Simulation summary

We ran r2SCAN ΔSCF on r2SCAN+rVV10 geometries on a surface Ga atom (bonded to 3 O, and to I of the adsorbate; 0.2 Å above the adsorbate-free surface's top heavy atom) beside reacted SiH2I2 (split into SiH2 (on O) and 2 × I (on Ga)) on bare β-Ga2O3(010) (coverage 0.73 per nm²) (remark: its lab check passed, but had no case like this; the surface is metastable, as it has a lower form; its calibration, in a metal, may not carry over; other products may be lower) and found that its Ga 2p3/2 BE (vs. E$_{vac}$ of the adsorbate-free surface, one-point calibration to experiment) is 1122.86 eV.
When a surface Ga atom (bonded to 3 As, and to S of the adsorbate; 0.4 Å below the adsorbate-free surface's top heavy atom) beside intact adsorbed H2S on bare GaAs(110) surface (adsorbed at an areal density of 0.74/nm²) is calculated with HSE06 ΔSCF on r2SCAN+rVV10 geometries (remark: its lab check passed, but had no case like this; its calibration, in a metal, may not carry over), the Ga 2p3/2 BE (vs. E$_{vac}$ of the adsorbate-free surface, one-point calibration to experiment) is 1121.97 eV.